monteponite (cadmium(II) oxide), (001) surface plane, thickness t = 11.8 Å by HSE06 => valence band maximum below the vacuum level 5.69 eV
trigonal ordered In0.25Ga0.5Al0.25As (P3m1, #156) by MS2 => theoretical largest gap near E_F 0.315 eV, theoretical E_LUMO − E_HOMO 0.315 eV